Relaxed structures from a DFT study of these cases:
- N on Si's site with added H near the interface of nitrided SiO2 on Si(001)
- N on Si's site near the interface of nitrided SiO2 on Si(001)

They can include metastable forms and reference structures, such as a clean host or a free molecule. Learned potentials proposed many of the starting structures, and made any amorphous part.

A periodic cell (H6N10O79Si168, charge -1, net moment 1 μB), relaxed in r2SCAN:
263
Lattice="12.1738 0 0 0 12.1738 0 0.1774 0.0424 29.7856" pbc="T T T"
O 0.732 5.757 0.128
O 4.863 9.861 0.163
O 7.22 2.592 0.297
Si 10.705 11.715 0.326
Si 1.627 0.28 0.371
Si 8.769 3.044 0.566
O 1.279 3.393 0.624
Si 4.021 5.379 0.553
Si 10.769 7.885 0.594
Si 6.365 10.372 0.601
Si 5.788 1.914 0.671
Si 8.489 6.998 0.719
Si 3.418 9.283 0.714
Si 0.062 6.334 1.558
Si 9.79 1.25 1.732
Si 1.405 2.203 1.746
Si 10.933 9.876 1.811
Si 4.846 3.661 1.901
Si 8.6 4.967 1.881
Si 3.743 7.293 1.867
Si 7.34 8.643 1.894
Si 6.102 0.036 2.003
Si 2.415 10.928 1.969
Si 11.634 1.841 3.101
Si 10.542 5.443 3.092
Si 1.823 6.757 3.12
Si 8.021 0.618 3.22
Si 3.066 2.971 3.25
Si 6.726 4.327 3.196
Si 5.543 7.922 3.235
Si 9.149 9.286 3.244
Si 0.583 10.306 3.246
Si 4.233 11.643 3.299
Si 9.832 7.329 4.447
Si 12.19 0.026 4.534
Si 7.362 2.478 4.534
Si 11.033 3.648 4.523
Si 2.406 4.883 4.486
Si 6.123 6.108 4.597
Si 1.225 8.505 4.585
Si 4.878 9.759 4.568
Si 3.68 1.245 4.689
Si 8.558 11.026 4.662
Si 5.552 1.864 5.949
Si 9.185 3.081 5.897
Si 0.635 4.281 5.916
Si 4.243 5.492 5.881
Si 7.996 6.724 5.869
Si 11.573 7.92 5.922
Si 3.058 9.138 5.923
Si 6.699 10.381 5.941
Si 1.812 0.624 5.957
Si 10.405 11.613 5.963
Si 6.109 0.024 7.306
Si 9.769 1.263 7.293
Si 1.225 2.47 7.298
Si 4.881 3.691 7.277
Si 8.568 4.912 7.266
Si 12.184 6.104 7.284
Si 3.651 7.306 7.273
Si 7.341 8.535 7.257
Si 10.985 9.753 7.292
Si 2.438 10.957 7.288
Si 7.945 0.623 8.648
Si 3.055 3.076 8.65
Si 6.715 4.313 8.621
Si 5.493 7.922 8.609
Si 9.145 9.149 8.644
Si 4.264 11.586 8.638
Si 11.577 1.87 8.665
Si 10.366 5.526 8.657
Si 1.832 6.714 8.653
Si 0.632 10.34 8.662
Si 3.636 1.231 9.989
Si 7.309 2.461 9.968
Si 10.975 3.709 10.006
Si 2.457 4.907 10.029
Si 6.096 6.128 10.003
Si 9.755 7.346 10.042
Si 1.219 8.522 10.045
Si 4.853 9.74 9.983
Si 8.531 10.959 10.014
Si 12.194 12.185 9.988
Si 5.463 1.863 11.311
Si 9.13 3.096 11.32
Si 6.672 10.337 11.343
Si 10.38 11.561 11.345
Si 1.823 0.622 11.373
Si 0.619 4.296 11.376
Si 4.286 5.546 11.396
Si 7.905 6.732 11.381
Si 11.576 7.932 11.438
Si 3.047 9.129 11.398
Si 9.79 1.259 12.614
Si 6.018 12.18 12.639
Si 1.28 2.473 12.713
Si 4.85 3.665 12.695
Si 8.486 4.882 12.721
Si 12.201 6.093 12.785
Si 3.621 7.34 12.821
Si 7.268 8.54 12.765
Si 10.969 9.788 12.799
Si 2.379 10.951 12.751
Si 7.907 0.662 13.837
Si 11.595 1.865 14.012
Si 3.005 3.314 14.07
Si 6.665 4.236 14.089
Si 10.321 5.425 14.063
Si 9.097 9.18 14.102
Si 4.205 11.58 14.065
Si 1.864 6.541 14.181
Si 5.469 7.951 14.205
Si 0.604 10.369 14.243
Si 3.72 1.372 15.28
Si 7.365 2.366 15.338
Si 8.488 11.145 15.296
Si 11.02 3.643 15.449
Si 9.672 7.257 15.354
Si 12.163 0.142 15.544
Si 5.968 5.977 15.511
Si 1.172 8.432 15.535
Si 4.885 9.861 15.576
N 0.136 4.165 16.339
Si 5.697 1.292 16.585
Si 9.333 2.459 16.632
Si 10.079 0.038 16.681
Si 1.952 0.889 16.713
Si 7.805 6.9 16.715
Si 6.57 11.222 16.687
O 2.853 4.702 16.791
Si 11.333 8.044 16.796
Si 3.127 8.81 16.843
H 10.798 9.431 16.914
Si 4.106 5.73 16.991
O 7.171 8.439 17.011
O 3.587 7.263 17.117
Si 1.392 4.186 17.327
O 1.775 2.4 17.705
H 5.53 1.86 17.955
O 2.422 12.087 17.957
O 8.955 3.229 18.087
N 9.956 11.335 18.221
O 0.44 10.5 18.339
N 7.177 10.789 18.345
H 2.272 2.271 18.529
O 4.573 5.369 18.513
Si 7.046 9.081 18.507
N 3.004 9.435 18.498
Si 1.976 10.767 18.808
Si 8.439 6.662 19.004
Si 11.251 7.411 19.12
O 5.592 8.71 19.085
Si 8.471 11.652 19.08
Si 11.21 10.552 19.15
O 8.19 1.081 19.299
Si 1.02 5.125 19.443
O 8.187 8.273 19.361
Si 8.381 2.688 19.499
O 0.519 6.695 19.473
N 10.01 6.175 19.608
O 7.231 5.853 19.694
Si 4.106 8.777 19.682
O 6.927 3.286 19.965
Si 3.945 5.682 19.974
N 11.041 8.966 19.987
O 11.967 4.31 20.171
O 2.467 5.028 20.219
O 3.763 7.277 20.202
O 11.354 11.67 20.346
O 1.976 11.089 20.397
Si 10.452 4.765 20.614
O 8.772 11.127 20.596
Si 6.628 4.727 20.663
N 9.456 3.272 20.754
O 5.048 4.967 20.928
O 4.107 9.763 20.98
Si 10.112 11.642 21.388
Si 2.924 10.653 21.634
Si 10.792 8.976 21.72
O 7.452 4.933 22.049
O 9.868 0.866 22.073
O 10.6 5.306 22.164
O 9.481 8.159 22.205
Si 9.361 2.379 22.272
O 3.439 12.027 22.314
O 10.53 10.454 22.377
O 12.095 8.449 22.54
O 2.184 9.749 22.741
O 7.899 2.224 23.01
O 5.851 0.547 23.058
O 10.431 2.992 23.305
Si 11.046 4.471 23.48
O 5.526 5.578 23.538
Si 7.125 5.634 23.462
Si 4.321 0.356 23.558
O 0.48 4.41 23.584
O 7.553 7.188 23.604
Si 0.97 9.116 23.582
Si 8.845 8.169 23.706
Si 7.014 1.238 23.961
O 2.954 5.232 23.997
O 3.876 1.802 24.172
O 8.449 9.646 24.28
O 7.92 0.057 24.544
O 0.369 10.277 24.523
O 7.809 4.75 24.63
H 9.818 7.59 24.625
O 1.455 7.934 24.574
Si 1.619 4.636 24.695
Si 4.412 5.446 24.664
O 4.199 11.408 24.723
O 10.409 5.041 24.853
Si 8.757 10.996 25.135
O 10.307 11.472 25.072
O 6.221 1.971 25.219
Si 4.667 2.475 25.45
O 1.912 3.297 25.544
O 4.699 4.097 25.517
O 4.504 6.807 25.535
Si 9.054 4.636 25.657
Si 11.682 10.923 25.713
O 1.127 5.66 25.82
Si 0.935 7.233 25.939
O 5.404 9.396 25.883
Si 4.393 10.656 26.126
O 11.542 7.437 26.237
O 9.148 3.14 26.262
Si 5.301 7.871 26.466
O 0.384 12.049 26.468
O 3.01 9.998 26.682
O 8.38 10.767 26.69
O 6.777 7.328 26.761
N 3.801 2.051 26.904
O 8.822 5.664 26.864
O 11.283 9.884 26.876
Si 2.311 2.932 27.073
O 1.756 7.764 27.211
O 9.239 8.211 27.234
O 4.87 11.749 27.24
Si 10.839 8.41 27.313
O 10.823 1.463 27.488
Si 8.188 7.008 27.47
Si 9.431 2.256 27.597
O 1.178 2.008 27.72
Si 2.905 8.745 27.72
Si 12.273 0.825 27.756
N 8.254 1.048 27.844
H 7.29 1.359 27.815
O 4.351 7.991 27.778
Si 4.226 0.842 28.049
O 2.336 4.246 28.046
Si 8.454 11.545 28.111
O 9.558 3.302 28.845
O 11.36 8.113 28.798
O 9.873 11.313 28.884
O 2.961 0.408 28.968
O 5.366 1.469 29.008
O 7.944 6.805 29.039
O 7.299 10.857 29.013
H 5.098 5.618 29.17
O 2.571 9.205 29.217
N 0.229 0.088 29.336
Si 2.082 4.693 29.605

A periodic cell (H6N10O79Si168, charge -1, net moment 1 μB), relaxed in r2SCAN:
263
Lattice="12.1738 0 0 0 12.1738 0 0.1774 0.0424 29.7856" pbc="T T T"
O 0.732 5.756 0.129
O 4.863 9.86 0.164
O 7.221 2.593 0.295
Si 10.705 11.713 0.331
Si 1.627 0.28 0.376
Si 8.77 3.044 0.569
O 1.281 3.39 0.623
Si 4.022 5.379 0.556
Si 10.769 7.886 0.601
Si 6.365 10.37 0.605
Si 5.79 1.916 0.674
Si 8.489 6.999 0.726
Si 3.418 9.284 0.719
Si 0.063 6.334 1.56
Si 9.79 1.25 1.736
Si 1.405 2.204 1.75
Si 10.934 9.877 1.817
Si 4.847 3.662 1.905
Si 8.601 4.967 1.885
Si 3.743 7.293 1.87
Si 7.339 8.644 1.9
Si 6.103 0.037 2.005
Si 2.417 10.93 1.973
Si 11.635 1.842 3.104
Si 10.543 5.444 3.096
Si 1.823 6.757 3.123
Si 8.021 0.618 3.224
Si 6.727 4.329 3.201
Si 5.542 7.922 3.24
Si 9.15 9.288 3.249
Si 3.067 2.972 3.253
Si 0.584 10.307 3.251
Si 4.235 11.645 3.303
Si 12.191 0.028 4.537
Si 7.363 2.479 4.537
Si 11.034 3.649 4.527
Si 2.408 4.884 4.489
Si 9.833 7.33 4.452
Si 6.125 6.11 4.603
Si 1.226 8.506 4.589
Si 4.878 9.76 4.572
Si 3.681 1.247 4.693
Si 8.558 11.028 4.666
Si 9.186 3.082 5.901
Si 0.636 4.282 5.92
Si 4.244 5.492 5.886
Si 7.998 6.728 5.876
Si 11.574 7.921 5.926
Si 3.058 9.14 5.926
Si 6.699 10.383 5.945
Si 1.814 0.626 5.961
Si 5.554 1.866 5.953
Si 10.406 11.615 5.967
Si 6.11 0.026 7.311
Si 9.772 1.265 7.298
Si 1.227 2.471 7.303
Si 4.884 3.691 7.282
Si 8.569 4.912 7.27
Si 12.185 6.105 7.288
Si 3.652 7.308 7.276
Si 7.344 8.54 7.264
Si 10.987 9.755 7.296
Si 2.438 10.959 7.292
Si 6.719 4.313 8.627
Si 5.494 7.926 8.61
Si 4.265 11.589 8.642
Si 7.948 0.624 8.652
Si 11.58 1.871 8.67
Si 3.056 3.076 8.654
Si 10.368 5.526 8.661
Si 1.833 6.715 8.657
Si 9.15 9.156 8.652
Si 0.633 10.343 8.667
Si 12.197 0.014 9.996
Si 3.635 1.232 9.996
Si 7.315 2.46 9.973
Si 10.978 3.71 10.013
Si 2.458 4.906 10.032
Si 6.094 6.132 10.002
Si 9.756 7.348 10.043
Si 1.22 8.524 10.046
Si 4.855 9.743 9.986
Si 8.54 10.969 10.027
Si 5.467 1.86 11.311
Si 9.134 3.095 11.329
Si 6.676 10.341 11.345
Si 1.823 0.623 11.384
Si 0.622 4.297 11.383
Si 4.287 5.55 11.396
Si 7.903 6.737 11.379
Si 11.577 7.933 11.438
Si 3.048 9.133 11.399
Si 10.387 11.581 11.365
Si 6.024 12.181 12.644
Si 9.815 1.283 12.651
Si 1.277 2.474 12.726
Si 4.859 3.667 12.688
Si 8.479 4.887 12.715
Si 12.204 6.097 12.787
Si 3.611 7.341 12.82
Si 7.267 8.542 12.767
Si 10.972 9.788 12.797
Si 2.38 10.948 12.758
Si 7.915 0.667 13.841
Si 10.315 5.423 14.05
Si 11.618 1.895 14.075
Si 3.035 3.265 14.063
Si 6.667 4.229 14.089
Si 9.097 9.19 14.102
Si 4.21 11.581 14.067
Si 1.872 6.51 14.19
Si 5.462 7.948 14.2
Si 0.593 10.376 14.246
Si 3.715 1.342 15.309
Si 7.375 2.365 15.345
Si 9.66 7.252 15.339
Si 8.491 11.15 15.303
Si 11.038 3.716 15.503
Si 5.943 5.966 15.502
Si 1.184 8.424 15.51
Si 12.203 0.138 15.566
Si 4.888 9.858 15.573
N 12.224 4.432 16.422
Si 5.704 1.292 16.59
Si 9.348 2.476 16.636
Si 10.095 0.047 16.669
Si 7.787 6.888 16.69
Si 6.571 11.22 16.687
Si 1.942 0.979 16.784
O 2.818 4.703 16.779
Si 11.339 8.03 16.765
Si 3.126 8.808 16.83
H 10.808 9.413 16.942
Si 4.068 5.715 16.976
O 7.158 8.422 17.013
O 3.569 7.258 17.133
Si 1.386 4.034 17.263
O 1.658 2.422 17.516
H 5.548 1.85 17.965
O 2.427 12.097 17.968
O 8.934 3.23 18.1
N 9.957 11.338 18.219
O 0.446 10.489 18.347
N 7.178 10.771 18.351
O 4.553 5.358 18.503
Si 7.045 9.065 18.506
N 2.986 9.425 18.499
Si 1.982 10.793 18.805
Si 8.432 6.637 18.971
Si 11.16 7.446 19.087
O 5.598 8.672 19.105
Si 11.214 10.572 19.139
Si 8.471 11.641 19.078
O 8.188 1.069 19.314
O 8.193 8.246 19.349
Si 1.076 4.903 19.415
Si 8.366 2.676 19.504
O 0.546 6.673 19.517
N 10.024 6.167 19.599
H 1.298 7.288 19.588
O 7.255 5.815 19.686
Si 4.102 8.778 19.668
O 6.914 3.266 19.994
Si 3.944 5.673 19.961
N 11.046 8.961 19.986
O 11.957 4.318 20.196
O 3.673 7.273 20.155
O 2.467 5.025 20.261
O 1.968 11.056 20.408
O 11.359 11.666 20.352
Si 10.434 4.756 20.63
O 8.78 11.109 20.594
Si 6.632 4.717 20.672
N 9.446 3.272 20.759
O 5.057 5.006 20.93
O 4.11 9.743 20.979
Si 10.111 11.64 21.387
Si 2.931 10.642 21.637
Si 10.795 8.977 21.728
O 9.861 0.863 22.072
O 7.451 4.937 22.058
O 10.589 5.309 22.171
O 9.49 8.154 22.211
Si 9.357 2.376 22.278
O 3.447 12.012 22.316
O 10.535 10.454 22.379
O 12.116 8.453 22.52
O 2.205 9.729 22.751
O 7.899 2.225 23.02
O 5.855 0.543 23.062
O 10.434 2.99 23.303
Si 11.04 4.471 23.489
O 5.522 5.585 23.542
Si 7.121 5.636 23.472
Si 4.324 0.35 23.559
O 0.474 4.42 23.587
O 7.556 7.189 23.608
Si 0.979 9.114 23.586
Si 8.848 8.169 23.714
Si 7.013 1.236 23.968
O 2.95 5.235 23.998
O 3.876 1.796 24.171
O 8.453 9.648 24.279
O 7.922 0.058 24.549
O 0.369 10.279 24.515
O 7.801 4.75 24.639
H 9.822 7.591 24.631
O 1.441 7.926 24.578
Si 1.617 4.636 24.7
Si 4.408 5.447 24.668
O 4.203 11.405 24.727
O 10.4 5.039 24.858
Si 8.761 10.998 25.139
O 10.311 11.472 25.068
O 6.219 1.97 25.223
Si 4.663 2.471 25.451
O 1.911 3.295 25.543
O 4.695 4.094 25.514
O 4.498 6.806 25.54
Si 9.046 4.632 25.667
Si 11.684 10.921 25.711
O 1.129 5.657 25.828
Si 0.929 7.228 25.949
O 5.404 9.393 25.89
Si 4.393 10.655 26.132
O 11.535 7.424 26.247
O 9.143 3.135 26.265
Si 5.297 7.868 26.473
O 0.386 12.043 26.471
O 3.01 9.996 26.684
O 8.386 10.764 26.693
O 6.772 7.321 26.765
N 3.799 2.05 26.904
O 8.817 5.659 26.874
O 11.281 9.874 26.865
Si 2.308 2.93 27.075
O 1.75 7.768 27.216
O 9.234 8.207 27.233
O 4.869 11.748 27.244
Si 10.833 8.406 27.317
O 10.821 1.455 27.484
Si 8.183 7.006 27.477
Si 9.431 2.25 27.601
O 1.173 2.006 27.716
Si 2.902 8.747 27.726
Si 12.272 0.821 27.758
N 8.253 1.044 27.85
H 7.289 1.356 27.836
O 4.345 7.988 27.783
O 2.335 4.245 28.045
Si 4.225 0.843 28.053
Si 8.455 11.541 28.116
O 9.562 3.297 28.847
O 11.354 8.119 28.802
O 9.876 11.308 28.886
O 2.958 0.411 28.969
O 5.365 1.472 29.009
O 7.941 6.809 29.046
O 7.299 10.851 29.014
H 5.098 5.618 29.172
O 2.569 9.208 29.222
N 0.229 0.088 29.339
Si 2.083 4.693 29.607

A periodic cell (H6N10O79Si168, charge -1, net moment 1 μB), relaxed in r2SCAN:
263
Lattice="12.1738 0 0 0 12.1738 0 0.1774 0.0424 29.7856" pbc="T T T"
O 0.736 5.754 0.132
O 4.867 9.861 0.158
O 7.225 2.591 0.292
Si 10.708 11.716 0.329
Si 1.63 0.28 0.377
Si 8.772 3.046 0.566
O 1.29 3.387 0.617
Si 4.027 5.38 0.556
Si 10.778 7.886 0.601
Si 6.368 10.373 0.601
Si 5.794 1.914 0.674
Si 8.497 6.997 0.72
Si 3.423 9.281 0.715
Si 0.067 6.333 1.563
Si 9.793 1.253 1.733
Si 1.408 2.205 1.75
Si 10.936 9.879 1.815
Si 4.85 3.662 1.904
Si 8.603 4.968 1.884
Si 3.747 7.293 1.871
Si 7.343 8.642 1.891
Si 6.105 0.036 2.006
Si 2.419 10.926 1.969
Si 11.637 1.845 3.103
Si 10.544 5.445 3.097
Si 1.826 6.759 3.124
Si 8.023 0.621 3.223
Si 6.729 4.33 3.2
Si 5.547 7.924 3.237
Si 9.15 9.288 3.245
Si 0.585 10.308 3.249
Si 3.069 2.974 3.252
Si 4.235 11.645 3.301
Si 12.192 0.03 4.535
Si 7.364 2.481 4.537
Si 11.035 3.65 4.527
Si 2.409 4.886 4.49
Si 9.832 7.332 4.451
Si 6.126 6.112 4.602
Si 1.226 8.508 4.588
Si 4.88 9.761 4.57
Si 3.681 1.247 4.691
Si 8.559 11.028 4.663
Si 9.185 3.085 5.901
Si 0.636 4.284 5.92
Si 4.245 5.495 5.885
Si 7.998 6.73 5.876
Si 11.573 7.924 5.925
Si 3.058 9.142 5.925
Si 6.699 10.386 5.943
Si 1.813 0.628 5.96
Si 5.553 1.868 5.951
Si 10.406 11.617 5.965
Si 6.109 0.028 7.311
Si 9.771 1.266 7.296
Si 1.225 2.473 7.302
Si 4.883 3.694 7.281
Si 8.568 4.915 7.27
Si 12.184 6.108 7.287
Si 3.651 7.311 7.276
Si 7.342 8.543 7.264
Si 10.985 9.758 7.295
Si 2.438 10.961 7.291
Si 6.716 4.316 8.627
Si 5.492 7.93 8.611
Si 4.264 11.592 8.641
Si 7.946 0.627 8.651
Si 11.578 1.874 8.669
Si 3.055 3.079 8.653
Si 10.367 5.53 8.66
Si 1.831 6.719 8.657
Si 9.146 9.161 8.652
Si 0.631 10.345 8.665
Si 12.194 0.016 9.993
Si 3.633 1.235 9.996
Si 7.312 2.463 9.972
Si 10.976 3.714 10.01
Si 2.455 4.91 10.031
Si 6.092 6.135 10.002
Si 9.754 7.353 10.043
Si 1.218 8.528 10.047
Si 4.853 9.748 9.987
Si 8.535 10.973 10.029
Si 5.464 1.864 11.312
Si 9.133 3.1 11.326
Si 6.67 10.348 11.35
Si 1.819 0.624 11.381
Si 0.62 4.301 11.381
Si 4.283 5.554 11.396
Si 7.901 6.742 11.378
Si 11.575 7.94 11.438
Si 3.045 9.139 11.4
Si 10.385 11.583 11.364
Si 9.812 1.287 12.647
Si 1.275 2.476 12.72
Si 4.855 3.671 12.688
Si 8.478 4.891 12.713
Si 6.015 12.188 12.65
Si 12.201 6.103 12.784
Si 3.609 7.346 12.819
Si 7.267 8.546 12.767
Si 10.973 9.796 12.802
Si 2.375 10.954 12.762
Si 7.913 0.672 13.838
Si 10.314 5.43 14.048
Si 11.617 1.895 14.07
Si 3.027 3.274 14.06
Si 6.665 4.237 14.086
Si 9.099 9.191 14.101
Si 4.197 11.594 14.077
Si 1.864 6.532 14.186
Si 5.459 7.957 14.197
Si 0.594 10.381 14.257
Si 3.699 1.359 15.323
Si 7.368 2.371 15.342
Si 9.671 7.259 15.342
Si 8.488 11.153 15.296
Si 11.034 3.714 15.493
Si 5.943 5.976 15.498
Si 1.173 8.43 15.528
Si 12.204 0.151 15.574
Si 4.878 9.863 15.572
N 12.208 4.412 16.441
Si 5.699 1.299 16.588
Si 9.346 2.466 16.621
Si 10.095 0.038 16.667
O 2.836 4.696 16.746
Si 7.788 6.902 16.675
Si 6.564 11.228 16.675
Si 1.931 1.007 16.815
Si 11.34 8.01 16.795
Si 3.121 8.812 16.841
Si 4.075 5.721 16.975
O 7.168 8.439 16.994
H 10.797 9.391 16.97
O 3.57 7.26 17.13
Si 1.398 4.065 17.258
O 1.647 2.45 17.572
H 5.556 1.853 17.966
O 2.403 12.114 17.99
O 8.955 3.221 18.1
N 9.957 11.331 18.218
O 0.442 10.481 18.346
N 7.175 10.782 18.336
O 4.54 5.355 18.504
Si 7.039 9.078 18.488
N 3.002 9.446 18.496
Si 1.976 10.788 18.809
Si 8.398 6.65 18.958
Si 11.227 7.39 19.118
O 5.589 8.703 19.073
Si 11.209 10.536 19.138
Si 8.47 11.633 19.068
O 8.185 1.064 19.312
Si 1.118 5.131 19.333
O 8.172 8.254 19.346
Si 8.35 2.665 19.485
N 9.963 6.15 19.605
O 0.436 6.597 19.559
O 7.204 5.827 19.654
Si 4.104 8.787 19.67
H 11.918 3.265 19.889
O 6.917 3.271 19.985
Si 3.949 5.69 19.969
N 11.033 8.94 19.987
O 11.924 4.208 20.112
O 2.463 5.053 20.25
O 3.764 7.283 20.195
O 11.348 11.649 20.347
O 1.958 11.062 20.412
Si 10.314 4.79 20.631
O 8.763 11.107 20.589
Si 6.616 4.725 20.654
N 9.446 3.255 20.751
O 5.044 4.974 20.931
O 4.117 9.766 20.975
Si 10.1 11.618 21.379
Si 2.929 10.646 21.633
Si 10.8 8.961 21.723
O 7.473 4.957 22.024
O 9.867 0.855 22.054
O 10.661 5.291 22.139
O 9.5 8.128 22.22
Si 9.35 2.355 22.281
O 3.437 12.022 22.318
O 10.516 10.438 22.377
O 12.111 8.453 22.539
O 2.21 9.735 22.753
O 7.896 2.218 23.017
O 5.853 0.536 23.065
O 10.441 2.983 23.281
Si 11.072 4.451 23.478
O 5.54 5.549 23.531
Si 7.136 5.633 23.452
Si 4.318 0.349 23.56
O 0.503 4.379 23.57
O 7.551 7.188 23.606
Si 0.986 9.116 23.585
Si 8.85 8.162 23.717
Si 7.01 1.225 23.971
O 2.967 5.229 23.997
O 3.882 1.798 24.175
O 8.459 9.642 24.281
O 7.933 0.053 24.54
O 0.38 10.282 24.519
O 7.837 4.742 24.604
H 9.809 7.577 24.646
O 1.457 7.931 24.58
Si 1.635 4.626 24.693
Si 4.428 5.438 24.662
O 4.196 11.405 24.728
O 10.427 5.034 24.834
Si 8.768 10.993 25.139
O 10.318 11.469 25.07
O 6.225 1.963 25.226
Si 4.669 2.469 25.456
O 1.925 3.293 25.546
O 4.709 4.091 25.52
O 4.529 6.804 25.52
Si 9.069 4.635 25.648
Si 11.695 10.924 25.712
O 1.113 5.651 25.801
Si 0.937 7.225 25.941
O 5.412 9.396 25.883
Si 4.393 10.651 26.129
O 11.546 7.432 26.245
O 9.165 3.143 26.255
Si 5.314 7.87 26.462
O 0.392 12.052 26.469
O 3.013 9.983 26.681
O 8.388 10.767 26.691
O 8.837 5.673 26.842
O 6.792 7.331 26.758
N 3.806 2.049 26.909
O 11.298 9.881 26.873
Si 2.317 2.932 27.08
O 1.769 7.74 27.211
O 9.25 8.216 27.24
O 4.867 11.744 27.243
Si 10.85 8.412 27.321
O 10.829 1.463 27.485
Si 8.201 7.011 27.468
Si 9.438 2.257 27.596
O 1.179 2.011 27.72
Si 2.913 8.73 27.72
Si 12.278 0.825 27.76
N 8.259 1.051 27.838
H 7.296 1.364 27.831
O 4.361 7.979 27.771
O 2.341 4.251 28.043
Si 4.229 0.839 28.055
Si 8.459 11.548 28.113
O 9.56 3.305 28.841
O 11.372 8.117 28.804
O 9.879 11.314 28.882
O 2.961 0.41 28.97
O 5.372 1.465 29.01
O 7.962 6.791 29.034
O 7.301 10.863 29.012
H 5.102 5.62 29.172
O 2.579 9.192 29.215
N 0.232 0.089 29.338
Si 2.088 4.695 29.608
